Calculated properties

Compound & Symmetry & Functional & Result \\
\hline
BaGa3Mg & #119 & PBEsol & formation energy from the elements -0.42 eV/atom \\
BaYZn2Ge2 & P-3m1 & vdW-DF3-opt2 & D(E) averaged from about 0.2 eV below to about 0.2 eV above E_F 0.602 states/eV per atom \\